| Compound | Case | Theory | Remark | Infrared intensity (per cell, summed over both in-plane directions) [km/mol] |
|---|---|---|---|---|
| alpha-cristobalite SiO2 (101) surface carrying 4.9 × 10¹⁴ single silanols/cm² | band of the skeletal bend at C bonded to three C and Ru (mixed with the skeletal bend at Ru bonded to five C and two O; the 4th highest in wavenumber of 4 such; one mode per cell) at the reacting site after the step O-H* + Ru(EtCp)(dmpd) → O-Ru(dmpd)* + EtCpH (dmpd = 2,4-dimethylpentadienyl), cell area 1.6 nm² | PBEsol | not checked against measurements; the product may have lower forms; rough, from few k-points | 0.2 |